{"formula": "tetragonal Zn3Cr", "sg": "I4/mmm, no. 139", "xc": "DFT (PBEsol)", "magnetic moment [μ_B/atom]": 0.6}
{"formula": "trigonal Mn2CaSb2", "sg": "P-3m1, no. 164", "xc": "WC", "remark": "not the ground state", "magnetic moment [μ_B/atom]": 1.2}
{"formula": "FePbGe", "sg": "P42/mcm", "xc": "MS-PBEl", "magnetic moment [μ_B/atom]": 0.8}
{"formula": "tetragonal NiCoFeMn", "sg": "I-4m2, no. 119", "xc": "DFT-LDA", "magnetic moment [μ_B/atom]": 0.9, "measured": "NiCoFeMn (fcc, Fm-3m): saturation moment per atom = 0.19 μB (as-cast, not at 0 K)"}
{"formula": "rhombohedral WMn3O6", "sg": "R-3, no. 148", "xc": "hybrid DFT (HSE06)", "remark": "not the ground state", "magnetic moment [μ_B/atom]": 1.5}
{"formula": "monoclinic Pd2Co3V", "sg": "C2/m, no. 12", "xc": "DFT (r2SCAN)", "remark": "doubtful", "magnetic moment [μ_B/atom]": 0.6}
{"formula": "trigonal V3Si5C8", "sg": "P3m1, no. 156", "xc": "DFT (r2SCAN)", "magnetic moment [μ_B/atom]": 0.2}
{"formula": "trigonal BiIrLaO6", "sg": "P-31c, no. 163", "case": "on the lattice of LaIrSbO6", "xc": "DFT (PBEsol)", "magnetic moment [μ_B/atom]": 0.1}
{"formula": "monoclinic Cu5PtCo", "sg": "Cm, no. 8", "case": "+2% biaxial strain in the (001) plane", "xc": "vdW-DF-cx", "magnetic moment [μ_B/atom]": 0.2}
{"formula": "orthorhombic WTiV2S8", "sg": "Pmm2, no. 25", "xc": "DFT (r2SCAN)", "magnetic moment [μ_B/atom]": 0.1}
{"formula": "Rb2LiCrI6", "sg": "P-3m1", "case": "-0.75% biaxial strain in the (0001) plane", "xc": "DFT (PBEsol)", "magnetic moment [μ_B/atom]": 0.3}
{"formula": "monoclinic Au4V", "sg": "C2/m, no. 12", "xc": "HSE12s", "magnetic moment [μ_B/atom]": 0.0, "measured": "Au4V (I4/m): saturation moment per atom = 0.2 μB (0 K, approximate value, ordered alloy)"}